1. Ca2Mg3Pd2 (C2/m): PET-OMat-S (machine-learned potential) bulk modulus 44 GPa
2. Ag8Ga (I4/mmm): DFT (PBEsol) bulk modulus 117 GPa
3. Mo5W2Zr (I4/mmm): DFT (PBEsol) bulk modulus 257 GPa
4. Ga5ScZn (P4/mmm): SevenNet-0 (machine-learned potential) bulk modulus 58 GPa
5. Cs3F6Sb (R3): DFT (PBEsol) bulk modulus 20 GPa
6. AlB2N3 (Imm2): DFT (PBEsol) bulk modulus 302 GPa
7. C3MoSi2 (P3m1): HSE06 hybrid DFT bulk modulus 235 GPa
8. CoMo4Nb6Ru (I4/mmm): DFT (PBEsol) bulk modulus 227 GPa
9. Ag3CuNb8 (I4mm): PET-OMAD-S (machine-learned potential) bulk modulus 152 GPa
10. Cd5S2Se2Te (I-4m2): Stillinger-Weber (force field) bulk modulus 53 GPa
11. SnGeSi4 (I-4m2): PET-OMat-S (machine-learned potential) bulk modulus 70 GPa
12. Cd2MgSeTe2 (Imm2): DFT-LDA bulk modulus 47 GPa